Computed values

| crystal | symmetry | system | method | remark | result | lab value |
|---|---|---|---|---|---|---|
| monoclinic ordered PtGe0.125Si0.875 | Pm | - | WC | doubtful: it includes the strain energy of another functional's geometry | E_f -0.7 eV per atom | - |
| Na2LiSc3S6 | P2/m | at 5 GPa | RPBE | - | average volume per atom 18 Å3/atom | - |
| tetragonal MnMoOsZr | I-4m2 | - | PW91 | - | calculated band gap 0.0 eV | - |
| cubic tungsten trioxide | - | biaxial ε∥ = +2%, (001) plane | PBEsol | - | theoretical density 6.718 g/cc; average nearest-neighbor distance 1.921 Å; minimum first-shell distance around O 1.899 Å; largest O–ligand distance in the first coordination shell 1.942 Å; perpendicular strain ε⊥ along the (001) normal -0.270 % | unstrained WO3 (P21/c): density 7.16 g/cm³ (specific gravity) |
| orthorhombic Cs2O3Pb | Cmcm | - | PBEsol | - | ΘD (elastic) 149.3 K | - |
| trigonal Ga2In2SSe3 | P3m1 | biaxial ε∥ = +2.4%, (0001) plane | GW (G₀W₀@PBE) | - | calculated band gap 0.6 eV | - |
| ordered WSe1.5S0.5 | - | two-dimensional (2D) nanosheet | optB88-vdW | - | electron effective mass 0.37 m0 | - |
| hexagonal LaNi6Si4 | P-6m2 | - | PBE | - | length of lattice vector a 6.663 Å; lattice parameter c 3.780 Å | - |
| Sn2SeTe | R-3m | +6.75% shear strain between [1-100] and [0001] | PBE | - | strain energy Es 19.51 meV per atom; shearing stress (τ) 3.119 GPa | - |
| orthorhombic AlCuMn2 | Pmmm | - | PBEsol | - | magnetic moment per atom 1.4 Bohr magnetons per atom | - |
| monoclinic NiPt3Si4 | Pm | biaxial ε∥ = +1%, (010) plane | PBE | - | average volume per atom 15 Å3/atom | - |
| tetragonal ordered Sn0.25Si0.25Ge0.5 | I-42d | biaxial ε∥ = -3%, (001) plane | SCAN | - | strain energy Es 18.69 meV per atom; average in-plane stress (tensile positive) -4.178 GPa | - |
| tetragonal CdMg2O4Zn | P4mm | - | PBE | - | E_f -1.9 eV per atom | - |
| hexagonal I2PPbY | P-6m2 | external pressure of 4 GPa | PET-OMAD-S+D3(BJ) (machine-learned potential) | without LO-TO splitting | top zone-centre optical mode 420 cm-1 | - |
| tetragonal AgAu2N | P4/mmm | +1% (001) biaxial strain, out-of-plane dimension fixed | PBEsol | - | strain energy Es 3.354 meV per atom; average in-plane stress (tensile positive) 2.927 GPa | - |
| cubic NiPtSi | F-43m | - | LDA | - | E_f -0.2 eV per atom | - |
| Ag2FeAlF7 | Imma | - | r2SCAN | - | calculated band gap on the k-point mesh, which may exceed the true gap (0 if below 0.1 eV) 0.00 eV | - |
| monoclinic MoSi4Ti2Zr | C2/m | - | LDA (VWN) | - | average DOS within approximately ±0.2 eV of the Fermi level 0.569 states/eV per atom | - |
| tetragonal Hf2N4Si | I-42d | - | PBE | - | hole effective mass (harmonic mean over directions) 0.971 m0 | - |
| Fe2S3 | R-3c | - | PBE | - | average volume per atom 14 Å3/atom | - |
| NbAg | P4/mmm | -1.5% biaxial strain in the (001) plane | PBEsol | - | length of lattice vector a 2.701 Å; lattice parameter c 4.543 Å; theoretical density 10.06 g/cc; average nearest-neighbor distance 2.701 Å; minimum first-shell distance around Ag 2.701 Å; largest Ag–ligand distance in the first coordination shell 2.968 Å | - |
| bismuth sulfide | - | two-dimensional (2D) nanosheet | r2SCAN | - | average nearest-neighbor distance 2.781 Å; out-of-plane distance between the outermost atoms 6.607 Å; length of lattice vector a 4.028 Å; average first-shell bond length around the S site 2.858 Å | - |
| alpha-rhombohedral boron | - | biaxial ε∥ = -2.4%, (10-10) plane | HSE06 | - | calculated direct band gap 2.354 eV | B (amorphous): smallest direct gap 1.38 eV (film, from spectral dependence of imaginary permittivity, optical constants) |
| trigonal Se5Te3Ti3W | P3m1 | - | r2SCAN | - | average DOS within approximately ±0.4 eV of the Fermi level 0.448 states/eV per atom | - |